Computed values

## Ag2ZnSiO4 [Pc, no. 7], Cr replacing Si, substituted fraction x = 1/4
GGA-PBEsol results
ΔE_sub: 3.4 eV

## YbBr2(010) [Pnnm, no. 58], 16.9 Å thick layer
r²SCAN results
E_surf: 0.3 J/m2

## Ta5Nb4Pt [P4/mmm, no. 123]
GGA-PBEsol results
remark: without LO-TO splitting
highest-frequency Γ mode without LO–TO splitting: 218 cm-1

## FeCo4Ge, (100) thin film, around 15 Å in thickness, indices relative to the ordered structure's axes, outermost Co exchanged for Pt
HISS results
mean density of states in a window of roughly ±0.2 eV centred on EF: 0.231 states/eV per atom
near-EF spin polarization: -11.81 %
maximum atom-resolved spin moment: 3.313 Bohr magnetons

## MgCd2HgTe4 [Pm, no. 6], neutral vacancy on the Te sublattice (next to 1 Cd, 1 Hg and 2 Mg), pure-element reservoirs, 32-atom supercell
r²SCAN results
energy of formation: 2.2 eV

## Zr2Ta2MoC5 [Cm], B substituting for C (next to 6 Ta), 1 in 15
HSE results
ΔE_sub: -0.1 eV

## Cu2InSn [Pmmn], (100) surface, 4.1 Å film
HISS+SOC results
remark: doubtful
mean density of states in a window of roughly ±0.2 eV centred on EF: 0.516 states/eV per atom

## WCo4Al(10-10) [P-3m1, no. 164], 4.0 Å thick layer
WC results
computed electronic band gap: 0.0 eV

## CaV2O5 [Pmmn, no. 59]
GGA-PBEsol results
remark: not the ground state
maximum atom-resolved spin moment: 0.740 Bohr magnetons

## ScNbC2 [P63/mmc], (11-20) surface, 6.4 Å film
GGA-PBEsol results
E_surf: 2.8 J/m2

## Pb2SeTe(100) [Pmmn, no. 59], 17.7 Å thick layer
r2SCAN+rVV10+SOC results
remark: doubtful: it includes the strain energy of another functional's geometry
E_surf: 0.4 J/m2

## Ba3Zr2TaO9 [P-3m1]
GGA-PBEsol results
mean density of states in a window of roughly ±0.4 eV centred on EF: 0.181 states/eV per atom

## Cs2IrOCl5(001) [Cmcm, no. 63], 17.3 Å thick layer
HSE results
CBM depth below vacuum: 4.6 eV

## ZnO2 [Pa-3], (001) surface, 9.8 Å film
WC results
computed smallest direct gap: 2.295 eV

## RbCrSe2 [R3m], neutral Se vacancy (site 1 of 2), 28-atom cell, from the pure elements
GGA-PBEsol results
energy of formation: 3.0 eV

## Hf2Ti2CN3 [P4/mmm, no. 123], neutral vacancy on the N sublattice (next to 4 Hf and 2 Ti), 32-atom supercell
r²SCAN results
mean density of states in a window of roughly ±0.4 eV centred on EF: 0.365 states/eV per atom